Calculated properties

With DLPNO-CCSD(T)/CBS//B3LYP-D4 plus ωB97M-V/SMD solvation, we obtain for aqueous-phase scission of the silicon–oxygen bond in SiF3-OSi(OH)3 (a molecular model for SiO2) by the F⁻ ion (2 further explicit waters, etchant at 1 mol/L, associative path) (remark: this method missed its lab check; the change with temperature is unreliable) a log10 of the Eyring rate per bond in s⁻¹ (80 °C, 1 mol/L of etchant) of 3.7.

With PBE0-D3(BJ)/SMD//B3LYP-D4, we obtain for the Si(OH)3-OSi(CH3)3 cluster (model of a silylated oxide or low-k film) undergoing Si-O bond scission by water in aqueous solution (3 further explicit waters, in pure water, associative path) (remark: this method missed its lab check; the change with temperature is unreliable) a log10 of the Eyring rate per bond in s⁻¹ (80 °C, in pure water) of -2.7 and a log10 of the Eyring rate per bond in s⁻¹ (160 °C, in pure water) of -1.7.

With r2SCAN-D4/SMD//B3LYP-D4, we obtain for the aqueous cleavage of the Si-C bond of SiF3-CH2SiH3 (a cluster model of SiC or SiCO) by NH2O⁻ (3 further explicit waters, etchant at 1 mol/L, associative path) (remark: this method missed its lab check; the change with temperature is unreliable) a log10 of the Eyring rate per bond in s⁻¹ (80 °C, 1 mol/L of etchant) of -5.7.

With PBE0-D3(BJ)/SMD//B3LYP-D4, we obtain for acid hydrolysis of the Sc–O bond in the Sc2O3 cluster model Sc(OH)F(H2O)-OSc(OH)2(H2O) by aqueous H3O⁺ (3 further explicit waters, etchant at 1 mol/L, hydrolysis) (remark: this method missed its lab check; the change with temperature is unreliable; the metal has fewer neighbors than in many solids, so may react far more easily than its film; the metal may hold too few waters; ωB97M-V's barriers on metals are below measured ones; forms with a further bridge, which can be much lower, were left out) a log10 of the Eyring rate per bond in s⁻¹ (80 °C, 1 mol/L of etchant) of 7.0 and a log10 of the Eyring rate per bond in s⁻¹ (160 °C, 1 mol/L of etchant) of 8.0.

Calculations on the aqueous oxidation of the Si-H bond of Si-H on the dimer of a nine-atom cage cut from Si(100) and capped with H (a cluster model of silicon) by H2O2 with NH3 (3 further explicit waters, etchant at 1 mol/L, its parts already together, multistep oxidation) with r2SCAN-D4/SMD//B3LYP-D4 (remark: this method missed its lab check; the change with temperature is unreliable) yield a log10 of the Eyring rate per bond in s⁻¹ (80 °C, 1 mol/L of preassociated etchant) of 1.8.

Calculations on the aqueous cleavage of the Si-Si bond of SiHF-Si on an edge of a ten-atom cage cut from silicon and capped with H, as on a (100) face (a cluster model of silicon) by NH2O⁻ (3 further explicit waters, etchant at 1 mol/L, associative path) with ωB97M-V/C-PCM//B3LYP-D4 (remark: this method missed its lab check; the change with temperature is unreliable; another path, with a much lower barrier, may be taken instead) yield a log10 of the Eyring rate per bond in s⁻¹ (80 °C, 1 mol/L of etchant) of 5.0.

With ωB97M-V/C-PCM//B3LYP-D4, we obtain for the aqueous cleavage of the Ge-Si bond of GeH2-Si on an edge of a ten-atom cage cut from silicon and capped with H, as on a (100) face, with Si elsewhere (a cluster model of SiGe) by OH⁻ (3 further explicit waters, etchant at 1 mol/L, direct path with no adduct) (remark: this method missed its lab check; the change with temperature is unreliable; ωB97M-V's barriers for Ge and SiGe are far above those from measured etch rates) a log10 of the Eyring rate per bond in s⁻¹ (80 °C, 1 mol/L of etchant) of -5.1.

Calculations on the Ti-O bond-breaking step in wet etching of TiO2 (modeled by the Ti(OH)3-OTi(OH)3 cluster) by liquid water (3 further explicit waters, in pure water, hydrolysis) with LC-ωPBE-D3(BJ)/SMD//B3LYP-D4 (remark: this method missed its lab check; the change with temperature is unreliable; the metal has fewer neighbors than in many solids, so may react far more easily than its film; the metal may hold too few waters; ωB97M-V's barriers on metals are below measured ones; forms with a further bridge, which can be much lower, were left out) yield a log10 of the Eyring rate per bond in s⁻¹ (80 °C, in pure water) of 5.3 and a log10 of the Eyring rate per bond in s⁻¹ (160 °C, in pure water) of 4.7.

With ωB97M-V/C-PCM//B3LYP-D4, we obtain for the aqueous oxidation of the Si-H bond of Si(SiH3)2F-H (a cluster model of silicon) by H2O2 with F⁻ (3 further explicit waters, etchant at 1 mol/L, its parts already together, multistep oxidation) (remark: this method missed its lab check; the change with temperature is unreliable) a log10 of the Eyring rate per bond in s⁻¹ (80 °C, 1 mol/L of preassociated etchant) of 0.2.

With DLPNO-CCSD(T)/CBS//B3LYP-D4 plus ωB97M-V/SMD solvation, we obtain for the aqueous cleavage of the Si-O bond of Si(OH)3-OH by HF (4 further explicit waters, etchant at 1 mol/L, associative path) (remark: this method missed its lab check; the change with temperature is unreliable) a log10 of the Eyring rate per bond in s⁻¹ (80 °C, 1 mol/L of etchant) of 0.6.

With PBE0-D3(BJ)/SMD//B3LYP-D4, we obtain for the aqueous cleavage of the Si-O bond of Si(SiH3)3-OH (a cluster model of silicon) by acid hydrolysis with H3O⁺ (3 further explicit waters, etchant at 1 mol/L, associative path) (remark: this method missed its lab check; the change with temperature is unreliable; rough, as its top isn't a saddle; probably too high, as the hydronium must stay beside the bond) a log10 of the Eyring rate per bond in s⁻¹ (80 °C, 1 mol/L of etchant) of -0.6 and a log10 of the Eyring rate per bond in s⁻¹ (160 °C, 1 mol/L of etchant) of 0.1.

Calculations on Ge-Ge bond cleavage in Ge(OH)2F-GeH3 (a cluster model of germanium) by HF2⁻ in aqueous solution (3 further explicit waters, etchant at 1 mol/L, associative path) with ωB97M-V/C-PCM//B3LYP-D4 (remark: this method missed its lab check; the change with temperature is unreliable; B3LYP-D4 and ωB97M-V disagree, so the saddle may be misplaced; ωB97M-V's barriers for Ge and SiGe are far above those from measured etch rates) yield a log10 of the Eyring rate per bond in s⁻¹ (80 °C, 1 mol/L of etchant) of -6.8.

With r2SCAN-D4/SMD//B3LYP-D4, we obtain for the aqueous cleavage of the Si-C bond of SiF3-C(SiH3)3 (a cluster model of SiC or SiCO) by HF (3 further explicit waters, etchant at 1 mol/L, associative path) (remark: this method missed its lab check; the change with temperature is unreliable) a log10 of the Eyring rate per bond in s⁻¹ (80 °C, 1 mol/L of etchant) of -6.1.

With r2SCAN-D4/SMD//B3LYP-D4, we obtain for Si nitride Si-N scission by HF (SiF3-NHSiH3 cluster, aqueous phase) (4 further explicit waters, etchant at 1 mol/L, associative path) (remark: this method missed its lab check; the change with temperature is unreliable; ωB97M-V's Si-N barriers are far below those from measured etch rates) a log10 of the Eyring rate per bond in s⁻¹ (80 °C, 1 mol/L of etchant) of 6.8.

Calculations on the wet-etch step in which HF and H3O⁺ in water jointly break the Si-O bond of the SiO2 cluster model Si(OH)3-OSi(OSiH3)3 (3 further explicit waters, etchant at 1 mol/L, its parts already together, associative path) with ωB97M-V/C-PCM//B3LYP-D4 (remark: this method missed its lab check; the change with temperature is unreliable) yield a log10 of the Eyring rate per bond in s⁻¹ (80 °C, 1 mol/L of preassociated etchant) of 0.6.

Calculations on Si-N bond cleavage in Si(OH)3-N(SiH3)2 (silicon nitride cluster model) by CH3COOH in water (3 further explicit waters, etchant at 1 mol/L, associative path) with r2SCAN-D4/SMD//B3LYP-D4 (remark: this method missed its lab check; the change with temperature is unreliable; ωB97M-V's Si-N barriers are far below those from measured etch rates) yield a log10 of the Eyring rate per bond in s⁻¹ (80 °C, 1 mol/L of etchant) of 0.6.